Computed values

- bare Co(0001), C atom (in C3H9Si; bonded to 3 H and Si; one of 3 alike) of reacted SiHMe3 (split into C3H9Si (on Co) and H (on Co)), coverage 1.19 per nm²: RPBE ΔSCF on r²SCAN+rVV10 geometries (remark: not checked against measurements; other products may be lower) core-level C 1s binding-energy shift (relative to C bonded to 3 H and Si in gaseous SiHMe3, after adding the adsorbate-free surface's work function) -1.66 eV
- the second transition state in the aqueous oxidation of the Si-H bond of Si(OH)3-H by peracetic acid, 3 further explicit waters, etchant at 1 mol/L, multistep oxidation; at this point: 2 H transfers: ωB97M-V/SMD//B3LYP-D4 Si–H(leaving group) Wiberg bond index 0.80, IAO net charge q(Si) of the central atom 1.62 e, intrinsic atomic orbital (IAO) charge of the departing hydrogen -0.24 e
- HfSiO₄ in the amorphous state, one H2O molecule, deepest energy well in a single cell, centered 2.5 Å from the closest atom of the undisturbed matrix, with a closest contact of 1.63 Å between H and O: PBE0-D3(BJ) on r²SCAN+rVV10 geometries (remark: not checked against measurements; a learned potential made the glass; for the intact gas, which may also react with the glass) E_sol (vs. free gas, < 0 if bound) -1.18 eV
- clean p(2×2)-reconstructed Si(100) surface with asymmetric (buckled) dimers after uptake of 10.2 F atoms/nm², 1.18 nm² supercell: RPBE//r²SCAN+rVV10 (remark: a rebuilt layer, which a real surface needn't reach; r2SCAN+rVV10 missed its lab check on level shifts) ΔE_vac vs. the unmodified surface (referenced to the potential deep in the slab) 1.23 eV
- Si₂ON₂ (disilicon dinitride oxide) (Cmc2₁), Se incorporated on the N sublattice: r²SCAN with HSE06 band edges (remark: an unsure finite-size correction; this method missed its lab check on levels) E_ZPL (hole capture, initial charge -3) 5.68 eV, structural relaxation energy after a defect of charge -3 captures a hole 1.09 eV, average phonon energy ⟨ħω⟩ for hole trapping at a defect of charge -3 63 meV, classical barrier for nonradiative hole capture in charge state -3 4.84 eV, FWHM at 300 K of the luminescence from hole capture by a centre of charge -3 0.67 eV
- O vacancy near the amorphous ZrO₂/amorphous Al₂O₃ interface, a-ZrO₂, 5.6 Å from interface 2, 3-Zr-bonded site, EF at a-ZrO₂ VBM, chemical potential from the O₂ molecule: r²SCAN (remark: one site in one model; not checked against measurements) formation energy, charge state 0 6.27 eV
- atomic C adlayer on Mo/N-terminated β-Mo₂N(001), supercell area of 1.08 nm²: rev-vdW-DF2 (remark: not checked against measurements; the surface itself rearranges) adlayer formation energy per adsorbate at 6.5/nm², with gaseous CH₄ and H₂ as reference states 1.01 eV, adlayer formation energy per adsorbate at 7.4/nm², with gaseous CH₄ and H₂ as reference states 1.12 eV
- the reaction MoF6* + H* → MoF5* + HF* on Mo(111): harmonic transition-state theory on rev-vdW-DF2 (remark: this method missed its lab check on barriers; only an estimate, as no saddle converged; further bonds break past the saddle) log10 of the forward rate constant in site⁻¹ s⁻¹ at 200 °C and unit coverages 8.2, log10 of the forward rate constant in site⁻¹ s⁻¹ at 300 °C and unit coverages 8.7, log10 of the forward rate constant in site⁻¹ s⁻¹ at 400 °C and unit coverages 9.1, log10 of the reverse rate constant in s⁻¹ at 300 °C, per site at unit coverages 3.5
- the reaction SiCl3OC(CH3)(CHC(CH3)(O))* → acac* + SiCl3* on Si-terminated MnP-type RhSi(011) (axes b < a < c), acac: acetylacetonate: harmonic transition-state theory on rev-vdW-DF2 (remark: this method missed its lab check on barriers) log10 of the reverse rate constant in s⁻¹ at 300 °C, per site at unit coverages -3.5, base-10 logarithm of the reactive sticking coefficient at 300 °C -1.6
- surface decomposition of CH₂C* to CHC* + H* on the Si termination of Mo₃Si(110): r²SCAN+rVV10//rev-vdW-DF2 (remark: not checked against measurements) reaction energy for separately adsorbed reactants and products 0.54 eV
- O vacancy in a-InGaZnO₄ (quench rate 3 K/ps), N = 168 atoms, sample 5, EF − E_CBM = 0, with respect to ½O₂: DD-PBE0 (remark: a learned potential made the glass; not checked against measurements) formation energy at the most stable site in charge state +2 2.99 eV, formation energy at the most stable site in charge state 0 2.68 eV
- two-atom system of uncharged P and Tl in free space, lowest electronic state found, positive when Tl carries the partial positive charge: scalar-relativistic r²SCAN dipole moment μ at an interatomic distance of 0.6 Å 1.85 D, dipole moment μ at an interatomic distance of 0.7 Å -2.04 D, dipole moment μ at an interatomic distance of 0.8 Å -1.25 D, dipole moment μ at an interatomic distance of 0.9 Å 0.09 D, dipole moment μ at an interatomic distance of 1 Å 0.63 D, dipole moment μ at an interatomic distance of 1.1 Å 0.92 D
- two-atom system of uncharged Ti and Mn in free space, lowest electronic state found, classical scattering, repulsive part of the potential, vs. center-of-mass energy: scalar-relativistic CCSD(T) (remark: not checked against measurements; less sure, as one determinant describes the pair poorly) transport cross-section σtr at E = 100 eV 2.80 Å², transport cross-section σtr at E = 300 eV 1.77 Å², transport cross-section σtr at E = 1000 eV 0.986 Å², transport cross-section σtr at E = 3000 eV 0.488 Å²
- V_O with 2 N substituting for 2 adjacent O, near the amorphous Al₂O₃/amorphous InGaZnO₄ interface, at a depth of 5.1 Å in amorphous Al₂O₃ from interface 1: HISS (remark: one site in one model; shallow levels aren't counted; the defect moves or rebonds away from this site; includes a wider rearrangement of the stack) stable charge state at the VBM of amorphous InGaZnO₄ 4 e, stable charge state with the Fermi level at the conduction band minimum of a-InGaZnO₄ 0.00 e
- dissociative electron attachment to gas-phase AlH₃ yielding H⁻ and AlH₂: CCSD(T)//ωB97X-D3(BJ) (remark: not checked against measurements) 0 K thermochemical limit for the reaction 2.88 eV
- a-InGaZnO (In:Ga:Zn = 1:3:2), Ga atom (bonded to 4 O; 3.13 Å from the defect) at interstitial H (charge -1; as a hydroxyl; nearest metals Zn at 2.4 Å, Zn at 2.5 Å, Zn at 2.8 Å, In at 2.9 Å and Ga at 2.9 Å): LAK on r²SCAN geometries (remark: such values missed their lab check; a learned potential made the glass; metals trap two of the electrons, and in HSE06 such forms are almost never as stable as charge +1) C_Q (e²qQ/h) of ⁷¹Ga -12.3 MHz
- adsorbed NH₂ on β-Ga₂O₃(010) after fluorination to 2.9 terminal plus 8.7 bridging F per nm², molecular adsorbate, areal density 0.73 nm⁻²: r²SCAN+rVV10 (remark: not checked against measurements; the surface is metastable, as it has a lower form) adsorption energy, negative when adsorption is favourable -1.82 eV
- the reaction Al(CH3CH(CH2)CH3)3(g) + RuCp2(g) → RuAl(s) + 2 CpH(g) + 3 CH3C(CH2)CH3(g) + 1/2 H2(g): rev-vdW-DF2 (remark: this method missed its lab check, putting depositions too far uphill) reaction energy from total electronic energies 0.85 eV, reaction free energy at 200 °C with each gas at 1 bar -2.19 eV, reaction free energy at 300 °C with each gas at 1 bar -2.76 eV, reaction free energy at 400 °C with each gas at 1 bar -3.32 eV
- Cl atom elimination from CH₂Cl₂ upon gas-phase electron capture to leave the CH₂Cl⁻ anion: CCSD(T)//ωB97X-D3(BJ) (remark: not checked against measurements) 0 K thermochemical limit for the reaction 2.65 eV
- Ni(C₂H₄)Cl* on Al/Ni-terminated NiAl(110): rev-vdW-DF2 internal Ni-Cl bond length of the adsorbate 2.28 Å
- Ga-doped monoclinic ZrO₂ (P21/c) with Ga on 12.5% of cation sites and charge-compensating vacancies on 3.12% of O sites, 0% biaxial strain relative to the polar phase's (001) plane, lowest-energy orientation for this phase, one Zr₂₈Ga₄O₆₂ SQS cell: r²SCAN+rVV10 effective coordination number (ECN) of Ga 5.5, mean bond distance of Ga to its bonded neighbours 1.993 Å, effective coordination number (ECN) of Zr 6.5, mean bond distance of Zr to its bonded neighbours 2.132 Å, effective coordination number (ECN) of O 3.3, mean bond distance of O to its bonded neighbours 2.112 Å
- In₃AlAs₄ (P4̄3m), Si incorporated on the Al sublattice, ordered phase of the alloy: DD-RSH-CAM (remark: this method missed its lab check) most positive stable charge state 1 e, lower end of the stable charge-state range 0.00 e
- the aqueous cleavage of the Si-N bond of SiF3-NHSiH3 (a cluster model of silicon nitride) by F⁻, 3 further explicit waters, etchant at 1 mol/L, associative path: ωB97M-V/SMD//B3LYP-D4 (remark: this method missed its lab check; ωB97M-V's Si-N barriers are far below those from measured etch rates) contribution of the gas-phase electronic energy to Δ‡G at T = 25 °C 73.8 kJ mol⁻¹, continuum solvation contribution to ΔG‡ at 25 °C -27.0 kJ mol⁻¹, ZPE contribution to ΔG‡ at 25 °C -6.9 kJ mol⁻¹, thermal enthalpy correction to ΔG‡ (excluding ZPE) at 25 °C -7.1 kJ mol⁻¹, entropic contribution (−TΔS‡) to the Gibbs free energy of activation at 25 °C 16.9 kJ mol⁻¹
- a-InGaZnO (In:Ga:Zn = 3:1:2), O atom (bonded to 3 In and 1 Zn; 3.58 Å from the defect) at an O vacancy holding one H (charge -1; as H on metal; the missing O was bonded to 3 In and 1 Zn; nearest metals Zn at 1.7 Å, In at 2.1 Å, In at 2.4 Å, In at 2.5 Å and In at 3.5 Å): LAK on r²SCAN geometries (remark: such values missed their lab check; a learned potential made the glass; it may ionize in a larger cell; metals trap two of the electrons, and in HSE06 such forms are almost never as stable as charge +1; the sign means little, as η is near 1) ¹⁷O quadrupole coupling constant (C_Q) 1.24 MHz